| Formula | System | Method | EA [eV] |
|---|---|---|---|
| alpha-MgCl2 | 2D sheet, 3-layer-thick film | LDA | 2.75 |